DFT results

We ran r2SCAN on V₅W₇ [C2/m, #12] and found that its C44 is 77.5 GPa, its C55 is 126 GPa, its C66 is 73.2 GPa, its C15 is -0.1 GPa, its C25 is 1.1 GPa and its C35 is 1.8 GPa.
We ran r2SCAN on Ca₂Au₉Sn [R3̄m, #166] and found that its atomic volume is 20.8 Å³/atom.
We ran r2SCAN on Sc2AgZn2 [P4/mbm] and found that its ε1 at 633 nm is -5.0 and its imaginary part of the dielectric function at 633 nm is 11.
We ran r2SCAN+rVV10 on AgNpBr₄ [P2/m, #10] and found that its electron effective mass m* is 13.00 m₀.
We ran r2SCAN on Sc₂Fe₃Co [P6₃/mmc, #194] and found that its CIE L* is 78, its CIELAB a* is 3, its CIELAB b* is 0.00 and its CIELAB chroma C* is 3.
When tetragonal TlInTe2 [I4/mcm] is calculated with HSE06, the calculated E_gap is 0.94 eV. In the lab, it shows a band gap of 0.86 eV (indirect).
We ran r2SCAN on Ca₂AuSi₃ [Fmmm, #69] and found that its free-carrier plasma frequency is 2.03 eV, its root-mean-square Fermi velocity is 5.46 ×10⁵ m/s, its ρ·λ is 66.2 ×10⁻¹⁶ Ω m², its lowest plasma frequency ωp is 1.63 eV, its max. plasma freq. is 2.39 eV and its resistivity × MFP along the best axis is 49.8 ×10⁻¹⁶ Ω m².
When L12 Pd₃Au [Pm3̄m, #221] is calculated with r2SCAN, the Pd 4d partial density of states at the Fermi level per eV per Pd atom is 1.23 and the Au 5d partial density of states at the Fermi level per eV per Au atom is 0.18.
When Na₃Sc₂PuS₆ [C2/m, #12] is calculated with HSE06, the calculated minimum vertical gap between the valence and conduction bands is 2.40 eV.
When Y₂CoO₅ [Pnma, #62] is calculated with r2SCAN+U, the principal EFG component Vzz at the Co site is 11.6 ×10²¹ V/m², the asymmetry parameter η of the Co EFG tensor is 0.71, the magnitude of the Co quadrupole coupling constant is 117 MHz and the highest ν_NQR(Co) is 23.8 MHz.
When YAuAl4Ge2 [R-3m] is calculated with r2SCAN, the imaginary dielectric function ε2 (interband only) at 0.5 eV is 18, the imaginary dielectric function ε2 (interband only) at 0.75 eV is 15, the imaginary dielectric function ε2 (interband only) at 1 eV is 8.6, the imaginary dielectric function ε2 (interband only) at 1.25 eV is 10, the imaginary dielectric function ε2 (interband only) at 1.5 eV is 14 and the imaginary dielectric function ε2 (interband only) at 2 eV is 16.
When Ru₂MnAl [P4/mmm, #123] is calculated with r2SCAN, the principal EFG component Vzz at the Ru site is 2.84 ×10²¹ V/m², the asymmetry parameter η of the Ru EFG tensor is 0.50, the magnitude of the Ru quadrupole coupling constant is 31.6 MHz, the highest ν_NQR(Ru) is 9.08 MHz, the principal EFG component Vzz at the Mn site is 0.36 ×10²¹ V/m² and the asymmetry parameter η of the Mn EFG tensor is 0.00.
We ran r2SCAN+U shifted to the HSE06 gap on Mg₃NiO₄ [Pm3̄m, #221] and found that its threshold energy for direct absorption of 10 per micrometer is 5.48 eV, its direct absorption coefficient at 589 nm is 0.00 per μm and its photovoltaic efficiency limit of a 0.5 μm film from direct optical transitions is 0.0 %.
We ran r2SCAN on Hf₂Ta₂Ru [I4/mmm, #139] and found that its mean interband ε″ (800–2500 nm) is 36.
When Y₂CuSn [Amm2, #38] is calculated with r2SCAN, the Y 4d electron count per atom (filled states) is 2.0, the occupied Y 4d band centre relative to EF is -1.74 eV, the Cu 3d electron count per atom (filled states) is 9.7, the occupied Cu 3d band centre relative to EF is -3.04 eV, the Sn 5s electron count per atom (filled states) is 1.3 and the occupied Sn 5s band centre relative to EF is -7.67 eV.
We ran r2SCAN on Co₂NiAlC [P4/mmm, #123] and found that its E_form is -0.11 eV atom⁻¹.